We ran LAK on r2SCAN geometries on an O atom (neighbours Ga at 1.89 Å (which has 4 O), Zn at 2.07 Å (5 O), In at 2.18 Å (5 O), In at 2.34 Å (6 O); H at 2.25 Å; 2.25 Å from the defect) at interstitial H (charge 0; as H on metal; nearest metals Zn at 1.8 Å, In at 2.4 Å, Zn at 2.5 Å, In at 2.9 Å and Ga at 3.2 Å) in amorphous InGaZnO4 of low density (5.53 g/cm³) (remark: a learned potential made the glass; this form is never the stable one in HSE06) and found that its net s spin on the atom (in its PAW sphere) is 0.006 electrons and its net p spin on the atom (in its PAW sphere) is 0.070 electrons.

We ran HSE06 + Boltzmann transport with a constant mean free path on SrPdGa3 (space group Cmcm) (r2SCAN cell and atomic positions, with b > a > c) (remark: the same calculation in r2SCAN missed its lab check; a component's sign depends on the scattering that is assumed) and found that its ordinary weak-field Hall coefficient at 295 K (negative if electron-like) (field along a) is -0.118 ×10⁻¹⁰ m³/C, its ordinary weak-field Hall coefficient at 295 K (negative if electron-like) (field along b) is 0.471 ×10⁻¹⁰ m³/C, its ordinary weak-field Hall coefficient at 295 K (negative if electron-like) (field along c) is -5.89 ×10⁻¹⁰ m³/C and its ordinary weak-field Hall coefficient at 295 K (negative if electron-like) (averaged over directions) is -1.84 ×10⁻¹⁰ m³/C.

When an inhibitor layer of hexanethiol (bound by HexSH → C6H13S* + H*, opening a bond of the surface) on amorphous Si3N4 with surface densities of 4.3 NH2 and 4.3 NH per nm² (A = 1.16 nm² per cell) is calculated with optB88-vdW//r2SCAN+rVV10 (remark: r2SCAN+rVV10 missed its lab check on layers' densities and losses; one patch of a glass that a learned potential made; sensitive to the site; the slab has a lower form; this layer may not form), the saturation coverage (until sites run out or further molecules gain over 1.0 eV less than the first) is 2.6 molecules per nm².

When Hg at a substitutional site in cubic diamond (C) (M_tot = 2 μ_B at q = 0, M_tot = 1 μ_B at q = -1) is calculated with DD-r2SCAN (remark: the spin is unsure; such values missed their lab check), the vertical emission energy if radiative (electron capture at charge 0) is 2.52 eV, the vertical photoionization energy (electron release from charge -1) is 2.80 eV, the vertical emission energy if radiative (hole capture at charge -1) is 2.78 eV and the vertical photoionization energy (hole release from charge 0) is 3.07 eV.

We ran PBEsol on Ba3Hg10In (space group Immm) (relaxed using the r2SCAN functional, a the shortest axis and c the longest) and found that its ballistic conductance per area (across the (001) plane) is 0.268 ×10¹⁵ S/m², its ballistic conductance per area (across the (100) plane) is 0.294 ×10¹⁵ S/m², its ballistic conductance per area (across the (010) plane) is 0.217 ×10¹⁵ S/m², its ballistic conductance per area (across the (110) plane) is 0.283 ×10¹⁵ S/m², its ballistic conductance per area (across the (101) plane) is 0.295 ×10¹⁵ S/m² and its ballistic conductance per area (across the (011) plane) is 0.237 ×10¹⁵ S/m².

We ran PBEsol ΔSCF on r2SCAN+rVV10 geometries on a C atom (in C3H9Si; bonded to 3 H and Si; one of 3 alike) of the adsorbed product of the step O-H* + SiMe3(NMe2) → O-SiMe3* + HNMe2 on dried amorphous SiO2, with strained, exposed Si and 1.4 free OH per nm² (coverage 0.69 per nm²) (remark: its lab check passed, but had no case like this; one small patch, and a learned potential made the glass; the surface is metastable, as it has a lower form; the product may have lower forms) and found that its core-level C 1s binding energy (from the vacuum level of the adsorbate-free surface, calibrated to one measured line) is 289.64 eV.

When gaseous InF2Cl⁻ (doublet, anion of: chlorodifluoroindium) is calculated with ωB97X-D3(BJ), the Hirshfeld charge on the In atom is 0.32 e, the Hirshfeld charge on each F atom is -0.45 e, the Hirshfeld charge on the Cl atom is -0.43 e, the Hirshfeld spin population on the In atom is 0.74, the Hirshfeld spin population on each F atom is 0.07 and the Hirshfeld spin population on the Cl atom is 0.11.

When wurtzite AlN containing 4.17 at.% dysprosium relative to total cations (0 GPa, one Al46Dy2N48 quasirandom supercell, spatially uniform +P to −P switching through P6_3/mmc) is calculated with PBEsol (remark: not checked against measurements), the switching barrier is 192.3 meV per formula unit, the energy of the reversed state relative to the start, with the dopants left in place is 0.0 meV per formula unit and the spontaneous polarization (half the charge switched along c) is 130.6 μC/cm².

We ran PBEsol on interstitial O in a stack of monoclinic HfO2(010) between W(110) electrodes with 5.6 more O per nm² (1.5 Å from the electrode's outer plane at interface 1, 9.4×10¹³ per cm²) (remark: one site in one model; not checked against measurements) and found that its formation energy at the electrode's Fermi level (against O2 molecules) is -4.00 eV.

We ran RPBE on rescaled r2SCAN geometries on a free-standing (0001) nanofilm (thickness 0.64 nm) of Ru (space group P63/mmc) (3 monolayers) (remark: this method missed its lab check on elements' work functions) and found that its work function is 4.77 eV.

When Cu on Ta's site in amorphous Ta50C25N25 (mean over sites) is calculated with r2SCAN (remark: not checked against measurements; a learned potential made the glass; some hops differ from the host atom's; only 1 site gave a value; sites were chosen for an easy hop of the host's atom), the activation energy of the vacancy hop relative to Ta's own (barrier difference less binding) is -0.51 eV.

When the reaction MoF6 → MoF5* + F* at a full inhibitor layer of bis(dimethylamino)dimethylsilane (bound by SiMe2(NMe2)2 + H* → SiC4H12N* + C2H7N; 1.8 per nm²) on amorphous Al2O3 surface bearing 7.2 OH groups per nm² (surface cell area 1.11 nm², p = 10 Pa) is calculated with transition-state theory on optB88-vdW//r2SCAN+rVV10 (remark: not checked against measurements; from a constrained structure, not a true saddle; in the adsorbed product the ligand only bridges to the surface; one patch of a glass that a learned potential made; other bonds change too; the slab has a lower form; the top may be a constrained point on the way into the layer; with estimated vibrations), the log10 of the reverse rate constant in s⁻¹ (400 °C) is -0.4.

We ran HSE06 on polar orthorhombic (Pca21) Hf0.5Zr0.5O2 with Ti on 9.38% of the cation sites (0 GPa, Zr15Hf14Ti3O64 quasirandom supercell, single configuration) (remark: not checked against measurements) and found that its Hill bulk modulus is 178 GPa and its Hill shear modulus is 99 GPa.

When the gas-phase reaction SnMe3(tBu) → SnHMe3 + Me2C=CH2 is calculated with transition-state theory on PBE0-D3(BJ) (remark: not checked against measurements), the log10 of the high-pressure rate constant in s⁻¹ (200 °C) is -22.1, the log10 of the high-pressure rate constant in s⁻¹ (300 °C) is -15.8 and the log10 of the high-pressure rate constant in s⁻¹ (400 °C) is -11.4.

We ran LDA on rutile TiO2 with 1 Sn for Ti in 8 formula units ((001) film at +2% biaxial strain, space group P-1, the ideal rutile cell's axes a ≤ b) (remark: not checked against measurements; functionals disagree on whether it's polar; undoped rutile TiO2 comes out much too soft; includes local shifts around the defects) and found that its ionic polarization from formal charges is 0.0 μC/cm².

When (0001)-oriented wurtzite-type Al0.75Sc0.25N between Zr(0001) electrodes at zero bias (thickness: 8 cation planes, alloy ordering: zigzag chains of the minority cation, electrodes: hcp Zr strained to the film, domain state: single) is calculated with r2SCAN+rVV10 (remark: the same calculation in HSE06 missed its lab check; an interface reacted), the electron barrier (interface that the polarization points away from) is 0.83 eV, the electron barrier (interface that the polarization points toward) is 1.78 eV, the hole barrier (interface that the polarization points away from) is 3.38 eV and the hole barrier (interface that the polarization points toward) is 2.43 eV.